LDA run on Se6Sn2Ta (space group R-3) (remark: doubtful: it includes the strain energy of another functional's geometry) finished: enthalpy of formation = -0.45 eV per atom
HSE run on InSe3Y (space group P21/m), (010)-oriented surface, 4.1 Å film finished: electron affinity = 3.81 eV